Simulation summary

According to r2SCAN, orthorhombic In3GaSb4 (space group No. 38) has a GH of 23.83 GPa, an isotropic Young's modulus in the Voigt–Reuss–Hill (VRH) scheme of 60.81 GPa, a Poisson's ratio (Hill) of 0.276, a Vickers hardness HV from an empirical formula of 3.598 GPa, a polycrystalline P-wave velocity of 3.722 km/s and an isotropic aggregate VS of 2.070 km/s.
At the PET-OMat-S (machine-learned potential) level, CaHfCu10 (space group P6/mmm) shows a GH of 45.96 GPa, an isotropic Young's modulus in the Voigt–Reuss–Hill (VRH) scheme of 121.5 GPa, an elastic stiffness c11 of 173.6 GPa, an elastic stiffness c12 of 79.43 GPa, an elastic stiffness c13 of 80.22 GPa and an elastic stiffness c33 of 198.7 GPa.
According to MACE-MPA-0 (machine-learned potential), hexagonal AlGaIn2O6 (space group No. 187) has a GH of 77.39 GPa, an isotropic Young's modulus in the Voigt–Reuss–Hill (VRH) scheme of 201.2 GPa, an elastic stiffness c11 of 255.0 GPa, an elastic stiffness c12 of 135.4 GPa, an elastic stiffness c13 of 114.9 GPa and an elastic stiffness c33 of 269.2 GPa.
At the Stillinger-Weber (force field) level, trigonal Zn3CdSeTe3 (space group No. 156) shows a GH of 22.03 GPa, an isotropic Young's modulus in the Voigt–Reuss–Hill (VRH) scheme of 58.10 GPa, an elastic stiffness c11 of 81.56 GPa, an elastic stiffness c12 of 39.49 GPa, an elastic stiffness c13 of 36.82 GPa and an elastic stiffness c33 of 90.71 GPa.
At the MACE-MPA-0+D3(BJ) (machine-learned potential) level, PbGeCO (space group P3m1) shows a GH of 27.27 GPa, an isotropic Young's modulus in the Voigt–Reuss–Hill (VRH) scheme of 74.99 GPa, an elastic stiffness c11 of 166.8 GPa, an elastic stiffness c12 of 75.23 GPa, an elastic stiffness c13 of 61.84 GPa and an elastic stiffness c33 of 169.1 GPa.
In the lab, TiAl3 (D0_22, I4/mmm) shows a Young's modulus of 215.7 GPa. In the lab, TiAl3 (I4/mmm) shows a Poisson's ratio of 0.18. In the lab, TiAl3 (tI8, I4/mmm) shows a shear modulus of 93 GPa (polycrystal, average of single-crystal constants). According to MACE-MPA-0 (machine-learned potential), orthorhombic titanium trialuminide (space group No. 25) has a GH of 45.61 GPa, an isotropic Young's modulus in the Voigt–Reuss–Hill (VRH) scheme of 117.8 GPa, a relative energy vs. the I4/mmm polymorph of 168.5 meV atom⁻¹, a Poisson's ratio (Hill) of 0.291, a polycrystalline P-wave velocity of 6.827 km/s and an isotropic aggregate VS of 3.708 km/s.
Measurements on Ni (Fm-3m) find a shear modulus of 78 GPa (fcc), a Young's modulus of 207 GPa (fcc, average), a C11 of 261 GPa, a C12 of 147.3 GPa (fcc) and a C44 of 125 GPa (cubic, single crystal, 298 K). According to EAM (force field), fcc nickel has a GH of 83.92 GPa, an isotropic Young's modulus in the Voigt–Reuss–Hill (VRH) scheme of 218.1 GPa, an elastic stiffness c11 of 241.1 GPa, an elastic stiffness c12 of 151.2 GPa and an elastic stiffness c44 of 127.3 GPa.
At the PET-OMAD-S (machine-learned potential) level, rhombohedral Ta2HfTi2Si5 (space group No. 160) shows a GH of 46.26 GPa, an isotropic Young's modulus in the Voigt–Reuss–Hill (VRH) scheme of 124.3 GPa, an elastic stiffness c11 of 199.8 GPa, an elastic stiffness c12 of 82.11 GPa, an elastic stiffness c13 of 120.5 GPa and an elastic stiffness c33 of 147.9 GPa.
As measured, BN (cubic, F-43m) has a shear modulus of 405 GPa (polycrystal, 298 K). As measured, BN (hexagonal, P63/mmc) has a Young's modulus of 35 GPa (ceramic, hot-pressed, perpendicular direction). At the rVV10 level, r-BN (space group R3m) shows a GH of 93.50 GPa, an isotropic Young's modulus in the Voigt–Reuss–Hill (VRH) scheme of 228.3 GPa, an elastic stiffness c11 of 867.2 GPa, an elastic stiffness c12 of 188.6 GPa and an elastic stiffness c13 of -0.94 GPa.
According to PET-OMat-S (machine-learned potential), TiVO4 (space group Pc) has a GH of 97.45 GPa, an isotropic Young's modulus in the Voigt–Reuss–Hill (VRH) scheme of 247.3 GPa, a Poisson's ratio (Hill) of 0.269, a polycrystalline P-wave velocity of 8.496 km/s, an isotropic aggregate VS of 4.777 km/s and a Debye characteristic temperature from elastic data of 721.5 K.
According to PET-OMat-S (machine-learned potential), tetragonal Co2NiMn (space group No. 99) has a GH of 101.3 GPa and an isotropic Young's modulus in the Voigt–Reuss–Hill (VRH) scheme of 247.6 GPa.
According to PET-OMat-S (machine-learned potential), rhombohedral InGa4N5 (space group No. 166) has a GH of 117.7 GPa, an isotropic Young's modulus in the Voigt–Reuss–Hill (VRH) scheme of 292.4 GPa, an elastic stiffness c11 of 379.9 GPa, an elastic stiffness c12 of 118.0 GPa, an elastic stiffness c13 of 68.77 GPa and an elastic stiffness c33 of 428.0 GPa.